Simulation summary

PBE gives a (10-10) film of CrSb (about 10 Å thick, with P for the outermost Sb) a mean distance to the nearest neighbour of 2.616 Å, a height between the outermost atoms of 8.136 Å and a distance from a replaced site to the nearest atom of the rest of the film of 2.491 Å.
PBE+D3(BJ) predicts that a sheet of BiSbI6 (R3) (3 layers) has a mean distance to the nearest neighbour of 3.042 Å, a height between the outermost atoms of 17.34 Å and a mean spacing of the layers of 6.870 Å.
PBE predicts that a (110)-oriented orthorhombic TiCoCu2 surface (Pmmm, No. 47) (4.3 Å thick film) (remark: doubtful) has a mean distance to the nearest neighbour of 2.398 Å, a distance between the film's outermost nuclei of 2.252 Å and a shortest distance between two atoms of 2.303 Å.
PBE+D3(BJ) predicts that a nanosheet of trigonal MoSeTe (P-3m1, No. 164) (number of layers: 3) has a mean distance to the nearest neighbour of 2.598 Å, a height between the outermost atoms of 16.77 Å and a mean spacing of the layers of 6.633 Å.
PBEsol predicts that a (110)-oriented orthorhombic Fe2PtNi surface (Pmmm, No. 47) (4.2 Å thick film) has a mean distance to the nearest neighbour of 2.444 Å.
PBE predicts that a sheet of Hf4PtS8TeSe has a mean distance to the nearest neighbour of 2.537 Å, a height between the outermost atoms of 3.652 Å, a lattice constant a of 3.685 Å, a lattice constant b of 31.14 Å, a mean distance from Se to its 3 nearest neighbours of 2.670 Å and a mean distance from Te to its 3 nearest neighbours of 2.909 Å.
PBEsol gives the (100) surface of tetragonal CrNbO4 (chromium niobate) (I-4m2, No. 119) (7.7 Å thick film) a mean distance to the nearest neighbour of 1.896 Å, a distance between the film's outermost nuclei of 6.318 Å and a shortest distance between two atoms of 1.811 Å.
PBE gives a (11-20)-oriented wurtzite aluminum arsenide surface (P63mc, No. 186) (4.0 Å thick film) a mean distance to the nearest neighbour of 2.422 Å, a distance between the film's outermost nuclei of 2.455 Å and a shortest distance between two atoms of 2.422 Å.